Crystal; Symmetry; System; Theory; Remark; Result
hafnium(IV) oxide; #29; F_O–Sc_Hf center, q = -1, S = 1/2, 3-fold coordinated O site with a mean Hf–O distance of 2.10 Å, approximate C1 symmetry; HSE06; "this charge is never the stable one; the electron may be partly the host's own"; "spin population summed over all F atoms 0.08 electrons; spin population summed over all Hf atoms 0.61 electrons; spin population summed over all O atoms 0.31 electrons; spin population summed over all Sc atoms 0.01 electrons"
beta-Ga2O3; C2/m; C on O's site, charge -1, spin 1/2, on the O site with 3 Ga at a mean 1.87 Å, about Cs symmetry, nucleus: Ga with 1 C at 1.90 Å and 5 O at 1.97 to 2.24 Å, 1.9 Å from the atom with the most spin; HSE06; -; "nuclear quadrupole coupling constant (NQCC) of gallium-69 -62.4 MHz; electric field gradient asymmetry parameter 0.34; site spin magnetisation (Voronoi-cell integration) 0.007 electrons; PAW-sphere s spin population of the atom -0.011 electrons; Np↑ − Np↓ in the atom's PAW sphere -0.001 electrons; atomic d spin population ρd (PAW sphere) 0.010 electrons"
bare Ru(0001); -; "C atom (in C14H18Ru; bonded to 3 C) of reacted Ru(EtCp)2 (rearranged), coverage 0.99 per nm²"; r2SCAN+rVV10; other products may be lower; "lower end of the C–C bond-length range 1.43 Å; maximum bond distance r_max(C–C) 1.50 Å; vertical distance above the highest heavy atom of the adsorbate-free surface 2.4 Å"
diamond (carbon); -; S_C–Vac_C center, charge -1, spin 1/2, about D3d symmetry, nucleus: C with 4 C at 1.54 to 1.55 Å, 5.67 Å from the atom with the most spin, mean of 6 alike; HSE06; -; "smallest-magnitude principal value of the ¹³C hyperfine tensor 4.81 MHz; ¹³C hyperfine principal value A2 (intermediate in magnitude) 4.86 MHz; ¹³C hyperfine tensor eigenvalue with the largest absolute value 6.30 MHz; core-polarization correction to the ¹³C Fermi-contact hyperfine coupling -0.35 MHz"
amorphous oxide of In and Zn in the atomic ratio 5:1; -; "In atom (neighbours O at 2.07, 2.17, 2.19 and 2.20 Å; H at 1.87 Å; nearest metal In at 3.04 Å; 1.87 Å from the defect) at interstitial H (charge -1; as H on metal; nearest metals In at 1.9 Å, In at 2.0 Å, Zn at 2.7 Å, In at 3.2 Å and In at 3.4 Å)"; LAK ΔSCF on r2SCAN geometries; "not checked against measurements; a learned potential made the glass; usually not the lowest form at this charge; without the cell's charged background, about 0.2 eV higher per unit of positive charge"; EB(In 3d) − ⟨EB(In 3d, defect-free film)⟩ 0.25 eV
parallel bilayer of CdI2-type ZnCl2 on HfS2 in AbC BcA stacking; -; stacking written from the bottom layer up, anion sites capitalized, lattice mismatch fully accommodated by strain; HSE06-D3(BJ) on r2SCAN+rVV10 geometries; not checked against measurements; electrostatic potential step Δφ across the slab (vacuum above minus below) 34.1 mV
Al substituting for W at the coincidence interface of tetragonal WSi2(110) with Si-terminated 3C-SiC(111); -; solute coverage 1 atom per 0.71 nm², 4:9 coincidence cell, 0.2° rotation, SiC strained -1.7% and -2.5%; RPBE; "the same calculation in r2SCAN missed its lab check; an idealized interface, with no sites tried inside the SiC"; free-surface minus interface segregation energy per solute atom (Rice-Wang, negative = embrittling), with the solute on the WSi2 fracture surface -1.34 eV
α-cristobalite SiO2(101) with 4.9 single silanols per nm²; -; band of the O-H stretch of hydrogen-bonded OH bonded to Si (one mode per cell) at the reacting site after the step O-MoOCl3* + NH3 → O-MoOCl2(NH2)* + HCl (earlier: MoOCl4 binds at O-H and loses Cl as HCl), 1.6 nm² cell; r2SCAN+rVV10; "such values missed their lab check in r2SCAN+rVV10; the product may have lower forms; rough for a hydrogen-bonded group"; fundamental frequency in the Morse oscillator model 3215 cm^-1